Calculated properties

compound & symmetry & case & functional & maximum atomic displacement in the host lattice [angstrom] \\
\hline
trigonal PdZn2F6 & P-31m & neutral palladium interstitial (Pd_i), supercell size: 27 atoms & r²SCAN & 2.203 \\